monoclinic hafnium(IV) oxide (space group P21/c), nearest-neighbor Si_Hf–H_i pair, N↑ − N↓ equivalent to 1 μB at q = 0 and 0 μB at q = -1
functional: HISS
remark: one charge is never the lowest (negative U); one vibration describes it poorly; such values missed their lab check
Huang Rhys factor (charge 0, from the geometry of charge -1): 19
effective phonon energy (charge 0, along the 0/-1 configuration coordinate): 145 meV
Huang Rhys factor (charge -1, from the geometry of charge 0): 50
effective phonon energy (charge -1, along the 0/-1 configuration coordinate): 60 meV

non-crystalline In–Ga–Zn oxide with [In]:[Ga]:[Zn] = 3:2:1, Ga atom (bonded to 5 O; 3.21 Å from the defect) at an O vacancy holding two H (charge +2; as one H on metal and a hydroxyl; the missing O was bonded to 2 In, 1 Ga and 1 Zn; nearest metals Zn at 1.8 Å, Ga at 1.9 Å, In at 2.8 Å, In at 2.8 Å and In at 3.2 Å)
functional: LAK on r²SCAN geometries
remark: such values missed their lab check; a learned potential made the glass
quadrupole coupling C_Q of ⁷¹Ga: -29.4 MHz

non-crystalline In–Ga–Zn oxide with [In]:[Ga]:[Zn] = 3:1:1, In atom (bonded to 6 O; 3.67 Å from the defect) at an O vacancy holding two H (charge 0; as two H on metals; the missing O was bonded to 4 In; nearest metals In at 2.1 Å, In at 2.2 Å, In at 2.4 Å, In at 2.6 Å and In at 3.8 Å)
functional: HSE06 on r²SCAN geometries
remark: such values missed their lab check, which had only other elements; a learned potential made the glass; the structure isn't a minimum in HSE06
quadrupole coupling C_Q of ¹¹⁵In: -217 MHz

hydroxylated wurtzite ZnO (10-10) with terminal OH, bridging OH and H2O densities of 3.0, 3.0 and 3.0 nm⁻² respectively, reaction O-H* + SiH(NMe2)3 → O-SiH(NMe2)2* + HNMe2 (first ligand exchange), 1.34 nm² supercell
functional: transition-state theory on rev-vdW-DF2//r²SCAN+rVV10
remark: r2SCAN+rVV10 missed its lab check on barriers; a higher saddle may lie on the way; a lower path may exist
log10 of the rate constant of crossing the barrier in s⁻¹ (from the adsorbed state, 100 °C): 5.7
log10 of the rate constant of crossing the barrier in s⁻¹ (from the adsorbed state, 200 °C): 7.2
log10 of the rate constant of crossing the barrier in s⁻¹ (from the adsorbed state, 300 °C): 8.1
log10 of the rate constant of crossing the barrier in s⁻¹ (from the adsorbed state, 400 °C): 8.8

TS3 for Si–O bond cleavage in SiF3-OSiH3 (SiO2 cluster model) by aqueous HF2⁻, 4 further explicit waters, etchant at 1 mol/L, associative path; at this point: Si-O breaks
functional: B3LYP-D4/C-PCM
Si-O distance (bond to the leaving group): 3.105 Å
magnitude of the imaginary frequency: 58 cm-1

α-AlF3(01-12) with one extra AlF3 formula unit, reaction Al* + F* + Htfac(g) → Al(tfac)* + HF(g) (tfac = trifluoroacetylacetonate) at the added Al atom (originally bonded to 5 F), 1.92 nm² supercell
functional: rev-vdW-DF2//r²SCAN+rVV10
remark: not checked against measurements; a state may be metastable
reaction energy of the ligand's uptake: -0.44 eV

the reactant complex of the gas-phase ligand exchange TaH2Cl3 + BH3 → TaH3Cl2 + BH2Cl, singlet
functional: ωB97X-D3(BJ)
B-Cl distance (bond that the reaction forms): 3.37 Å
B-Cl Mayer bond order (bond that the reaction forms): 0.00

thermal ALD MoSi2 from MoI4 + SiHCl3 + H2 (in that order) on Mo/Si-terminated tetragonal MoSi2(110), doses: 10 Pa for 2 s then 100 Pa for 10 s then 100 Pa for 10 s, with 5 s purges
functional: a mean-field microkinetic model on r²SCAN+rVV10//rev-vdW-DF2 (worse than guessing on published processes)
remark: this model missed its lab check; growth from the precursor alone may be false; some by-products' volatility is assumed; no growth of MoSi2; that may be false, as this functional puts deposition too far uphill
net Mo growth per cycle (100 °C): 0.00 atoms/nm²
net Si growth per cycle (100 °C): 0.00 atoms/nm²
net Mo growth per cycle (200 °C): 0.00 atoms/nm²
net Si growth per cycle (200 °C): 0.0079 atoms/nm²

bare rutile GeO2(110), ordered monolayer of the amine C4H11N (R-NH2 → RNH2*, R = butyl), 4.2 molecules per nm², 3 per cell
functional: r²SCAN+rVV10 on rev-vdW-DF2 geometries
remark: this kind of calculation missed its lab check; sensitive to the slab's thickness; such changes were mostly too negative; not every molecule is bonded to the surface
change in work function on coating (the step in the vacuum level, with no band bending): -2.95 eV

Si(100)-p(2×2) + 6.8 S/nm², adsorbed on the bare buckled-dimer surface, reaction H2S(g) → S(surface) + H2(g), 1.18 nm² supercell
functional: rev-vdW-DF2//r²SCAN+rVV10
remark: r2SCAN+rVV10 missed its lab check on metals; a rebuilt layer, which a real surface needn't reach
mean reaction energy (from zero up to this coverage): -1.60 eV

ZrO2 (zirconium(IV) oxide) (space group Pca21), As_i
functional: DFT (r2SCAN)
remark: the guest may have taken a host atom's site; this charge state isn't settled
Bader charge of the As atom (defect charge -5): -1.29 e

β-ZrF4(100) with one added ZrF4 unit, ligand transfer F* + AlCl(CH3)2 → Cl* + AlF(CH3)2, which hands Cl to the added Zr atom (originally bonded to 6 F; already with 2 Cl in place of as many F), 1.54 nm² cell
functional: r²SCAN+rVV10
Cl-Zr distance at the transition state (a bond that the reaction forms): 2.40 Å
Al-F distance at the transition state (a bond that the reaction forms): 2.74 Å
Al-Cl distance at the transition state (a bond that the reaction breaks): 3.13 Å
F-Zr distance at the transition state (a bond that the reaction breaks): 2.32 Å
lower bound on the transition state's imaginary frequency: 67 cm-1

InGaZnO4 (R3m) with As on 11.1% of the In sites (1.4×10²¹ cm⁻³), crystal with Ga and Zn in separate layers, periodic array of neutral dopants, at the undoped r2SCAN lattice, site symmetry m, no spin-orbit coupling
functional: DFT (r2SCAN)
remark: not checked against measurements; another form is close in energy, and other methods may prefer it; one dopant per cell can't show mixed charge states
number of free carriers per dopant in the host's bands: 0.00

single Rh adatom at a densely packed step edge of V(110)
functional: RPBE
remark: the adatom is metastable, as it's lower once it enters or rearranges the surface
energy at the step's foot relative to the terrace: -0.441 eV

solid Mg(tmeda)(hfac)2, C2/c phase, molecular solid, 2 formula units in each primitive cell
functional: PBE0-D4//rev-vdW-DF2
remark: the same calculation in rev-vdW-DF2 missed its lab check on differences between like compounds
sublimation enthalpy at 298 K: 94.8 kJ/mol

zinc-blende ZnS (space group F-43m), Ti on Zn's site, net spin 1 μB at charge +1 and 2 μB at charge 0
functional: DFT (r2SCAN)
mass-weighted displacement ΔQ between the charge states (+1/0): 1.57 amu^½ Å
largest displacement of an atom between the charge states (+1/0): 0.08 Å

Sn at the Σ3 (111)[1-10] symmetric tilt grain boundary of bcc W, solute swapped for a W atom 2.9 Å from the plane of the boundary, one per 0.70 nm² of boundary area
functional: DFT (r2SCAN)
remark: this method missed its lab check
segregation energy from a substitutional site in bulk W (negative if bound): -0.21 eV

bare Rh(111), C atom (in C6H14NSi; bonded to 3 H and C; one of 4 alike) of reacted SiH3(NiPr2) (split into C6H14NSi (on Rh) and 3 × H (on Rh)), coverage 1.01 per nm²
functional: PBEsol ΔSCF on r²SCAN+rVV10 geometries
remark: not checked against measurements; other products may be lower; the hole is probably overscreened in this small cell; a charge-transfer final state, so the main line may lie higher
core-level C 1s binding-energy shift (relative to C bonded to 3 H and C in gaseous SiH3(NiPr2), after adding the adsorbate-free surface's work function): -0.52 eV

non-crystalline In–Ga–Zn oxide with [In]:[Ga]:[Zn] = 4:1:1, O atom (neighbours Zn at 1.97 Å (which has 5 O), Ga at 1.97 Å (4 O), In at 2.19 Å (3 O), In at 2.22 Å (6 O); 3.6 Å from the defect) at an O vacancy (charge 0; the missing O was bonded to 3 In; nearest metals In at 1.5 Å, In at 2.3 Å, In at 2.8 Å, In at 3.8 Å and In at 3.9 Å), spectrum broadened by 1 eV, photon energies calibrated using the experimental ZnO peak
functional: LAK with a full core hole on r²SCAN geometries
remark: not checked against measurements; a learned potential made the glass; includes a lasting rearrangement of the glass
peak cross-section of the O K-edge absorption (1st of 3 peaks): 0.98 Mb
peak cross-section of the O K-edge absorption (2nd of 3 peaks): 0.88 Mb
peak cross-section of the O K-edge absorption (3rd of 3 peaks): 0.45 Mb

amorphous In-Zn oxide (In:Zn = 1:5), O atom (bonded to 1 In and 2 Zn; to 1 In and 3 Zn without the defect; 1.47 Å from the defect) at interstitial H (charge +1; as a hydroxyl; nearest metals Zn at 2.3 Å, Zn at 2.3 Å, Zn at 2.6 Å, Zn at 2.6 Å and Zn at 2.7 Å)
functional: DFT (r2SCAN)
remark: not checked against measurements; a learned potential made the glass; without the cell's charged background, about 0.2 eV higher per unit of positive charge; with the core hole its sign may differ
initial-state O 1s binding-energy shift (relative to its element's mean in the defect-free film): -0.17 eV
initial-state O 1s binding-energy shift (relative to the same atom without the defect): -0.14 eV

gas-phase reaction SiH3Ph → SiH3 + Ph
functional: a collision-limit estimate on CCSD(T)//PBE0-D3(BJ)
remark: not checked against measurements
log10 of an upper bound on the high-pressure rate constant in s⁻¹ (200 °C): -26.3
log10 of an upper bound on the high-pressure rate constant in s⁻¹ (300 °C): -18.6
log10 of an upper bound on the high-pressure rate constant in s⁻¹ (400 °C): -13.1

Ga2O3 glass, one triplet O2 molecule, min.-energy site, 1 cell, d(center–nearest atom) = 0.79 Å in pristine glass, min. contact d(O···O) = 2.45 Å
functional: r²SCAN+rVV10
remark: not checked against measurements; a learned potential made the glass; bonds of the glass change; the search can miss sites where the gas takes an electron or reacts
solution energy (from the free gas, negative if bound): 0.57 eV
zero-point correction to the solution energy: 0.05 eV

the aqueous cleavage of the Ga-As bond of Ga(OH)2(H2O)-AsH2 (a cluster model of GaAs) by H3PO4, 4 further explicit waters, etchant at 1 mol/L, a path on which the metal first binds the new group
functional: ωB97M-V/SMD//B3LYP-D4
remark: this method missed its lab check; includes the metal's uptake of water; the metal may hold too few waters
electronic energy of the third transition state relative to the separated reactants (Ga-As breaks): -73.9 kJ/mol

V2AlC (space group P63/mmc), Au on V's site
functional: DFT (r2SCAN)
magnetic moment of Au: 0 μB
relaxation volume: 7.2 Å³
shortest Au-C distance: 2.43 Å
shortest Au-Al distance: 2.48 Å
shortest Au-V distance: 2.93 Å